Li6AuZn [Pm-3] by r²SCAN → net magnetic moment μ 0.0 μ_B/atom
tetragonal RbMgAs [P4/nmm, No. 129] by r²SCAN+rVV10 → net magnetic moment μ 0.0 μ_B/atom
hexagonal LiNbTe2 [P63/mmc, No. 194] by r²SCAN → net magnetic moment μ 0.0 μ_B/atom
cubic LiYPt2 [Fm-3m, No. 225] by r²SCAN → net magnetic moment μ 0.0 μ_B/atom
hexagonal LaCuSi [P-6m2, No. 187] by r²SCAN+rVV10 → net magnetic moment μ 0.0 μ_B/atom
triclinic MgNbC2O5 [P-1, No. 2] by r²SCAN+rVV10 → net magnetic moment μ 0.0 μ_B/atom
VS3 [C2/m] by r²SCAN → net magnetic moment μ 0.1 μ_B/atom
tetragonal (NO)(BrF4) [I4cm, No. 108] by r²SCAN+D4 → net magnetic moment μ 0.0 μ_B/atom